{"compound": "tetragonal MgGa2Te4", "space_group": "I-42m", "system": "600 K", "method": "r2SCAN+rVV10", "median speed (heat carriers along the best direction) [km/s]": 1.4, "median lifetime (heat carriers along the best direction) [ps]": 13}
{"compound": "orthorhombic SrAl2O4", "space_group": "Ama2", "system": "holes", "method": "r2SCAN+SOC", "highest power factor over relaxation time (300 K) [×10¹⁰ W/(m K² s)]": 15, "highest power factor over relaxation time (600 K) [×10¹⁰ W/(m K² s)]": 22, "highest power factor over relaxation time (900 K) [×10¹⁰ W/(m K² s)]": 24}
{"compound": "orthorhombic BiCu2O2(PO4)", "space_group": "Pnma", "system": "300 K", "method": "DFT (r2SCAN)", "frequency below which heat is carried in 100 nm grains (50%) [cm-1]": 81, "frequency below which heat is carried in 100 nm grains (90%) [cm-1]": 349}
{"compound": "orthorhombic K3OCl", "space_group": "Pnma", "method": "r2SCAN+rVV10", "highest phonon frequency [cm-1]": 350, "highest longitudinal phonon frequency at gamma [cm-1]": 350, "mean phonon frequency [cm-1]": 142, "Debye temperature of the mean phonon frequency [K]": 273, "widest phonon gap [cm-1]": 32, "zero point energy [meV/atom]": 26.5}
{"compound": "orthorhombic As2SO6", "space_group": "P2_12_12", "system": "holes", "method": "HSE06+SOC", "Seebeck coefficient at 900 K (doping 1e+18 per cm³) [μV/K]": 714, "Seebeck coefficient at 900 K (doping 1e+19 per cm³) [μV/K]": 515, "Seebeck coefficient at 900 K (doping 1e+20 per cm³) [μV/K]": 320, "Seebeck coefficient at 900 K (doping 1e+21 per cm³) [μV/K]": 142}
{"compound": "CaMg3O4", "space_group": "Pmmm", "system": "electrons", "method": "HSE06+SOC", "Seebeck coefficient at 900 K (doping 1e+18 per cm³) [μV/K]": -503, "Seebeck coefficient at 900 K (doping 1e+19 per cm³) [μV/K]": -307, "Seebeck coefficient at 900 K (doping 1e+20 per cm³) [μV/K]": -132}
{"compound": "zinc-blende MgS", "method": "DFT (r2SCAN)", "electron Frohlich coupling": 0.890, "electron polaron binding [meV]": 48, "electron polaron mass [m_e]": 0.33, "hole Frohlich coupling": 2.29, "hole polaron binding [meV]": 127, "hole polaron mass [m_e]": 3.0}
{"compound": "orthorhombic MnCoGe", "system": "300 K", "method": "DFT (r2SCAN)", "median free path (heat carriers) [nm]": 19, "median speed (heat carriers) [km/s]": 2.4, "median lifetime (heat carriers) [ps]": 7.4}